Calculated properties

DD-PBE0 on HSE06 geometries predicts that Cᵢ in monoclinic HfO₂ (charge -1, spin 1/2, about C1 symmetry, nucleus: Hf with 7 O at 2.04 to 2.28 Å and 1 C at 2.51 Å, 2.51 Å from the atom with the most spin) (remark: this charge is never the stable one; the isotropic part lacks core polarization) has an isotropic ¹⁷⁷Hf hyperfine coupling a of -13.5 MHz and an axial ¹⁷⁷Hf hyperfine coupling b (A∥ = a + 2b) of 2.84 MHz.